DFT results

Within HSE06 on r2SCAN geometries, a Ga atom (bonded to 4 O; 3.81 Å from the defect) at interstitial H (charge -1; as H on metal; nearest metals Zn at 1.7 Å, Ga at 1.7 Å, Zn at 2.8 Å, Ga at 3.1 Å and Ga at 3.1 Å) in a-Ga-Zn-O (cation ratio Ga:Zn = 5:1) (remark: such values missed their lab check; a learned potential made the glass; usually not the lowest form at this charge) is found to have a ⁷¹Ga quadrupole coupling constant (C_Q) of -18.2 MHz.

A Ga atom (bonded to 5 O; 2.70 Å from the defect) at interstitial H (charge +1; as a hydroxyl; nearest metals Ga at 2.3 Å, Ga at 2.5 Å, Ga at 2.5 Å, Ga at 2.7 Å and Ga at 3.2 Å) in a-In-Ga-O (cation ratio In:Ga = 1:5) was studied in LAK on r2SCAN geometries (remark: such values missed their lab check; a learned potential made the glass), where its ⁷¹Ga quadrupole coupling constant (C_Q) equals -14.3 MHz.

A Ga atom (bonded to 4 O at 1.83 to 1.89 Å) in a-Ga-Zn-O (cation ratio Ga:Zn = 2:1) (defect-free, melt-quenched sample 4) was studied in DFT (r2SCAN) (remark: such values missed their lab check; a learned potential made the glass), where its ⁷¹Ga quadrupole coupling constant (C_Q) equals 18.2 MHz and its EFG tensor asymmetry equals 0.50.